CsFe2Bi2 [I4/mmm, tetragonal] / PBEsol+DMFT / largest local d moment surviving at long times in the paramagnet 2.158 Bohr magnetons / maximum short-time (τ = 0) d-shell moment 2.510 Bohr magnetons